We ran PBEsol+D3(BJ) on the (1 0 0) facet of SrGaAlS$_4$ [P4/nbm, no. 125] (slab thickness = 11.0 Å) (remark: doubtful: it includes the strain energy of another functional's geometry) and found that its γ$_{surf}$ is 0.51 J/m^2.